Computed values

formula & space group & case & theory & remark & result \\
\hline
NiRhZrMg & F-43m & neutral Zr_Mg, 32 atoms per supercell, pure elements as reference & PET-OMat-S (machine-learned potential) & - & defect formation energy -0.24 eV \\
Nb2ZrHfN4 & P3m1 & (11-20) surface plane, slab thickness = 7.6 Å & r2SCAN & - & work function 3.89 eV \\
AcFBrI & R3m & nanosheet, 3-layer & r²SCAN+D3(BJ) & doubtful & electron affinity 2.85 eV \\
hafnium(IV) iodide (HfI4) & P-1 & neutral V_Hf, 30-atom supercell & r²SCAN+D3(BJ) & - & mean outward shift of the defect site's first shell of neighbours 0.111 Å; largest shift of a host atom 2.629 Å \\
Ni8Mo & I4/mmm & neutral V_Ni (next to 2 Mo and 10 Ni), 27-atom supercell & PBEsol & - & density of states within about 0.4 eV of the Fermi level 1.237 states/eV per atom \\
Zn2AgMg & I-4m2 & (100) surface plane, slab thickness = 4.1 Å & LDA & doubtful: it includes the strain energy of another functional's geometry & surface energy 0.97 J/m² \\
Sn6Au2NiPd & P21/c & - & N12 & - & calculated band gap 0.00 eV \\
AgMg7Si4 & Cm & mid pair & r2SCAN & doubtful: the reference from which the result counts may be unsound & interaction energy of the pair (negative for attraction) 0.555 eV \\
VNb3Ta4 & P4/mmm & neutral Nb_V, 32-atom supercell & optB88-vdW & - & density of states within about 0.4 eV of the Fermi level 1.424 states/eV per atom \\
MoNb2Ti & Fm-3m & (110) surface plane, slab thickness = 11.3 Å & LDA & - & calculated band gap 0.00 eV \\
Hf6Zr2Mn & P-62m & Ti substituting for Zr, 1 in 6 & MACE-MPA-0 (machine-learned potential) & - & substitution energy -0.12 eV \\
RhPt3 & I4/mmm & (100) surface, 5.8 Å film & HSE12s & doubtful & density of states within about 0.2 eV of the Fermi level 1.050 states/eV per atom \\